Compound; Space group; Method; Result
Al8AsP3Sb4; R-3m; PET-MAD-S 1.6 (machine-learned potential); "elastic constant C44 45.92 GPa; highest zone-centre vibration of the computed cell 316.4 cm⁻¹; energy of mixing from Al2AsSb and Al2PSb in the R-3m structure 3.893 meV/atom; Poisson's ratio (Hill average) 0.297; longitudinal speed of sound in a polycrystal 5.284 km/s; transverse speed of sound in a polycrystal 2.840 km/s"
CsK2AsO4; I-42m, #121; SevenNet-l3i5 (machine-learned potential); "elastic constant C44 13.09 GPa; Poisson's ratio (Hill average) 0.349; longitudinal speed of sound in a polycrystal 3.603 km/s; transverse speed of sound in a polycrystal 1.736 km/s; elastic Debye temperature 209.8 K"
ZrPbO4; I4_1md, #109; MACE-MPA-0+D3(BJ) (machine-learned potential); "elastic constant C44 60.89 GPa; Poisson's ratio (Hill average) 0.327; longitudinal speed of sound in a polycrystal 5.719 km/s; transverse speed of sound in a polycrystal 2.902 km/s; elastic Debye temperature 403.2 K"
Sc3AuAl2; P4/mmm, #123; PET-OMat-S (machine-learned potential); "elastic constant C44 70.32 GPa; Poisson's ratio (Hill average) 0.326"
Zr2NiAsP; P63/mmc; PET-OMat-S (machine-learned potential); "elastic constant C44 85.76 GPa; Poisson's ratio (Hill average) 0.283; longitudinal speed of sound in a polycrystal 6.008 km/s; transverse speed of sound in a polycrystal 3.303 km/s; elastic Debye temperature 426.0 K"
BaYZn2Ge2; P-3m1; PET-OMat-S (machine-learned potential); "elastic constant C44 35.44 GPa; Poisson's ratio (Hill average) 0.214; longitudinal speed of sound in a polycrystal 4.234 km/s; transverse speed of sound in a polycrystal 2.554 km/s; elastic Debye temperature 290.9 K"
Sr6SiSn2; P-62m, #189; PBEsol; "elastic constant C44 22.30 GPa; Poisson's ratio (Hill average) 0.243; longitudinal speed of sound in a polycrystal 3.632 km/s; transverse speed of sound in a polycrystal 2.115 km/s; elastic Debye temperature 212.8 K"
Ge5S2Se2Te; R3m, #160; PET-OMat-S (machine-learned potential); "elastic constant C44 26.91 GPa; Poisson's ratio (Hill average) 0.259; longitudinal speed of sound in a polycrystal 3.479 km/s; transverse speed of sound in a polycrystal 1.984 km/s; elastic Debye temperature 228.6 K"
RbLi2InCl6; R-3, #148; PET-OMAD-S+D3(BJ) (machine-learned potential); "elastic constant C44 6.98 GPa; Poisson's ratio (Hill average) 0.281; longitudinal speed of sound in a polycrystal 3.406 km/s; transverse speed of sound in a polycrystal 1.880 km/s; elastic Debye temperature 211.1 K"
Ni3CuAl3; R3m, #160; PET-OMat-S (machine-learned potential); "elastic constant C44 58.47 GPa; Poisson's ratio (Hill average) 0.318; longitudinal speed of sound in a polycrystal 5.801 km/s; transverse speed of sound in a polycrystal 2.998 km/s; elastic Debye temperature 427.6 K"
Cs2MgCdAs2; P-4m2, #115; PET-OMat-S (machine-learned potential); "elastic constant C44 9.19 GPa; Poisson's ratio (Hill average) 0.212; longitudinal speed of sound in a polycrystal 2.725 km/s; transverse speed of sound in a polycrystal 1.647 km/s; elastic Debye temperature 169.3 K"
AgAlSe2; P-4m2, #115; r2SCAN; "elastic constant C44 20.05 GPa; Poisson's ratio (Hill average) 0.364; longitudinal speed of sound in a polycrystal 4.133 km/s; transverse speed of sound in a polycrystal 1.912 km/s; elastic Debye temperature 220.7 K"
Cs2CuAuCl2Br4; I4/mmm, #139; PET-MAD-S 1.6+D3(BJ) (machine-learned potential); "elastic constant C44 9.01 GPa; Poisson's ratio (Hill average) 0.264; longitudinal speed of sound in a polycrystal 2.538 km/s; transverse speed of sound in a polycrystal 1.438 km/s; elastic Debye temperature 152.5 K"
Co3Pt4Cu; P4/mmm, #123; EAM (force field); "elastic constant C44 93.42 GPa; Poisson's ratio (Hill average) 0.371; longitudinal speed of sound in a polycrystal 4.331 km/s; transverse speed of sound in a polycrystal 1.959 km/s; elastic Debye temperature 280.6 K"
Ta4Nb4Ru; I4/mmm, #139; PET-OMat-S (machine-learned potential); "elastic constant C44 35.24 GPa; highest zone-centre vibration of the computed cell 210.5 cm⁻¹; energy of mixing from Ta8Ru and Nb8Ru in the I4/mmm structure 23.74 meV/atom; Poisson's ratio (Hill average) 0.396; longitudinal speed of sound in a polycrystal 4.502 km/s; transverse speed of sound in a polycrystal 1.867 km/s"
Y4C2Te; R-3m, #166; PET-MAD-S 1.6 (machine-learned potential); "elastic constant C44 23.60 GPa; Poisson's ratio (Hill average) 0.248; longitudinal speed of sound in a polycrystal 4.637 km/s; transverse speed of sound in a polycrystal 2.686 km/s; elastic Debye temperature 310.9 K"